When NaAlS2 [C2/c] is calculated with HSE, the ω_max(Γ) of the simulation cell is 516.8 cm-1.
We ran PET-OMat-S (machine-learned potential) on BaRhCoAs2 [F222] and found that its ω_max(Γ) of the simulation cell is 257.3 cm-1.
When CdCl2 [R-3m] is calculated with DFT-LDA, the ω_max(Γ) of the simulation cell is 263.6 cm-1.
When WRuIrRh [F222] is calculated with MACE-MPA-0 (machine-learned potential), the ω_max(Γ) of the simulation cell is 210.1 cm-1.
We ran r²SCAN on Cd2SeS [P3m1] (1 + 1 superlattice) and found that its ω_max(Γ) of the simulation cell is 260.7 cm-1.
When ordered AgAlS0.5TeSe0.5 [C2] is calculated with HSE, the ω_max(Γ) of the simulation cell is 404.4 cm-1 and the ΔE_mix vs. C2 Ag2Al2STe3 and C2 Ag2Al2SSe3 is 9.958 meV per atom.
We ran r²SCAN on ordered Zr0.5Ti0.5GeO4 [Immm] and found that its ω_max(Γ) of the simulation cell is 832.0 cm-1.
We ran r²SCAN on KMgBi [P4/nmm] and found that its ω_max(Γ) of the simulation cell is 253.3 cm-1.
When La3H2FCl6 [Cm] is calculated with r2SCAN+D3(BJ), the ω_max(Γ) of the simulation cell is 1113 cm-1 and the ΔE_mix vs. R3m LaHCl2 and R3m LaFCl2 is 1.748 meV per atom.
When wurtzite BP is calculated with vdW-DF3-opt1, the ω_max(Γ) of the simulation cell is 801.8 cm-1.
We ran HSE on CuZnHgBS4 [I-4] and found that its ω_max(Γ) of the simulation cell is 658.5 cm-1.
When ZnCd3Se4 [P-43m] is calculated with r²SCAN, the ω_max(Γ) of the simulation cell is 212.7 cm-1.